Simulation summary

Formula; Case; Functional; Remark; Binding energy relative to the free atom (positive = bound) [eV]
Mn monomer on W(110); unreacted adsorbed state; RPBE; the same calculation in r2SCAN+rVV10 missed its lab check; 3.05
Co adatom on single-layer 1T-PtSe2; unreacted adsorbed state; rev-vdW-DF2; "the same calculation in r2SCAN+rVV10 missed its lab check; rests on an intact structure that is metastable against reacting with the surface"; 2.50
isolated Cu adatom on clean, distorted cubic TaN(100); unreacted adsorbed state; RPBE; "the same calculation in r2SCAN+rVV10 missed its lab check; a soft, vacancy-free slab, unlike the real crystal"; 1.72
single Ir adatom on H-terminated Si(111) (one H per surface Si atom); adsorbate–surface reactions permitted; GGA-PBEsol; "the same calculation in r2SCAN+rVV10 missed its lab check; it reacts with the surface, and a lower structure may well be missing"; 6.37
a single Ag adatom on Mo(110); unreacted with the surface; GGA-PBEsol; the same calculation in r2SCAN+rVV10 missed its lab check; 3.04
single Cu adatom on α-cristobalite SiO2(101) with 4.9 NH2 per nm²; unreacted adsorbed state; rev-vdW-DF2; "the same calculation in r2SCAN+rVV10 missed its lab check; the surface is metastable, as it has a lower form"; 0.78
single Ti adatom on a free monolayer of MoS2, with one top S in 16 missing; unreacted adsorbed state; GGA-PBEsol; the same calculation in r2SCAN+rVV10 missed its lab check; 5.94
single Ir adatom on bare Si0.5Ge0.5(100), with buckled dimers (p(2×2)); adsorbate–surface reactions permitted; HSE06+D3(BJ)//r2SCAN+rVV10; "the same calculation in r2SCAN+rVV10 missed its lab check; an atom lies within the surface; it reacts with the surface, and a lower structure may well be missing; the program warned about an electronic state"; 5.99
a single Rh adatom on bare rutile TiO2(110); unreacted with the surface; r2SCAN+rVV10; "this method missed its lab check; depends on the slab's thickness"; 2.65
Ir monomer on Pt(111); unreacted adsorbed state; RPBE; the same calculation in r2SCAN+rVV10 missed its lab check; 4.31
Mo monomer on Al(111); unreacted adsorbed state; r2SCAN+rVV10; this method missed its lab check; 2.59
Ru adatom on single-layer 1T-HfS2; unreacted adsorbed state; HSE06+D3(BJ)//r2SCAN+rVV10; the same calculation in r2SCAN+rVV10 missed its lab check; 4.25
one Ir atom adsorbed on the (111) face of TiN terminated by NH in place of every atom of the next N plane; unreacted adsorbed state; RPBE; "the same calculation in r2SCAN+rVV10 missed its lab check; rests on an intact structure that is metastable against reacting with the surface; an idealized termination"; 2.36
single Ta_ad on clean W2N(001) (β-Mo2N type, tetragonal); unreacted adsorbed state; GGA-PBEsol; "the same calculation in r2SCAN+rVV10 missed its lab check; rests on an intact structure that is metastable against reacting with the surface; the surface is metastable, as it has a lower form"; 7.33
a single Ru adatom on bare wurtzite ZnO(10-10); unreacted with the surface; HSE06+D3(BJ)//r2SCAN+rVV10; "the same calculation in r2SCAN+rVV10 missed its lab check; rests on an intact structure that is metastable against reacting with the surface"; 1.97
Ni adatom on single-layer 1T-SnS2; adsorbate–surface reactions permitted; HSE06+D3(BJ)//r2SCAN+rVV10; "the same calculation in r2SCAN+rVV10 missed its lab check; it reacts with the surface, and a lower structure may well be missing"; 3.40
single Ag adatom on Ru(0001), with a quarter layer of O in hcp hollows (2×2); unreacted adsorbed state; r2SCAN+rVV10; "this method missed its lab check; the slab's magnetism may be an artefact"; 2.58
single Sb atom adsorbed on monolayer WSe2; unreacted adsorbed state; HSE06+D3(BJ)//r2SCAN+rVV10; the same calculation in r2SCAN+rVV10 missed its lab check; 0.49
Pt monomer on Ta(110); unreacted adsorbed state; r2SCAN+rVV10; this method missed its lab check; 7.58
single Cu atom adsorbed on Cu(100); unreacted adsorbed state; r2SCAN+rVV10; this method missed its lab check; 3.41
individual iridium atom on otherwise adsorbate-free NiSi(010) (Pnma indexing, smallest lattice constant b); adsorbate–surface reactions permitted; r2SCAN+rVV10; "this method missed its lab check; may include a change of the surface itself; it reacts with the surface, and a lower structure may well be missing; the thin slab distorts; the surface is metastable, as it has a lower form"; 8.27
a single Rh adatom on bare α-Al2O3(0001); unreacted with the surface; HSE06+D3(BJ)//r2SCAN+rVV10; the same calculation in r2SCAN+rVV10 missed its lab check; 1.91
Rh monomer on bare GaN(10-10); unreacted adsorbed state; GGA-PBEsol; the same calculation in r2SCAN+rVV10 missed its lab check; 3.76
single Cu adatom on clean Ge(100)-p(2×2) with buckled dimers; unreacted adsorbed state; HSE06+D3(BJ)//r2SCAN+rVV10; "the same calculation in r2SCAN+rVV10 missed its lab check; an atom lies within the surface"; 2.56
single Pd adatom on monolayer h-BN; unreacted adsorbed state; HSE06+D3(BJ)//r2SCAN+rVV10; the same calculation in r2SCAN+rVV10 missed its lab check; 0.97
Pt monomer on bare ZrN(100); unreacted adsorbed state; r2SCAN+rVV10; this method missed its lab check; 5.31
single Ta atom adsorbed on monolayer WS2; unreacted adsorbed state; rev-vdW-DF2; the same calculation in r2SCAN+rVV10 missed its lab check; 2.24
single W adatom on bare WC(0001), ending in W; unreacted adsorbed state; GGA-PBEsol; the same calculation in r2SCAN+rVV10 missed its lab check; 6.94
single Cu atom adsorbed on monolayer MoTe2; unreacted adsorbed state; r2SCAN+rVV10; this method missed its lab check; 1.75
a single Fe adatom on graphene; unreacted with the surface; r2SCAN+rVV10; this method missed its lab check; 0.65
Pt monomer on bare AlN(10-10); unreacted adsorbed state; rev-vdW-DF2; "the same calculation in r2SCAN+rVV10 missed its lab check; the program warned about an electronic state"; 4.21
a single Ir adatom on Ir(111); unreacted with the surface; GGA-PBEsol; the same calculation in r2SCAN+rVV10 missed its lab check; 6.13